Simulation summary

| crystal | space group | system | functional | result | lab value |
|---|---|---|---|---|---|
| orthorhombic gallium dichloride (GaCl2) | Pnna | - | r²SCAN+rVV10 | E_f -1.23 eV/atom | formation enthalpy = -168.2 kcal/mol for Ga2Cl4 |
| orthorhombic Ge2Mn5 | Ibam | - | r²SCAN | average volume per atom 14.6 A^3/atom | - |
| Lu2O2(CO3) | C2/c | - | r²SCAN | computed bandgap 5.22 eV | - |
| triclinic Bi11O42Te4W4Y | P1 | - | r²SCAN+U | mass of O2 liberated in step 1 per unit mass of starting material 0.7 % | - |
| trigonal AgAu2Ga6Li3O12 | P-31m | (2-1-12) slab | r²SCAN | ionization energy 4.99 eV | - |
| orthorhombic CdMnPt | Imm2 | - | r²SCAN | largest local moment 4.08 μB; saturation magnetisation μ_0M_s 1.01 T; magnitude of the spin polarization at the Fermi level 8 %; FM stabilisation energy against the most favourable competing order 18 meV per magnetic atom | - |
| hexagonal Ca3NSb | P6_3/mmc | no spin | r²SCAN | E_f -1.28 eV/atom | - |
| KGaTe2 | I4/mcm | - | r²SCAN+rVV10 | average volume per atom 31.5 A^3/atom | - |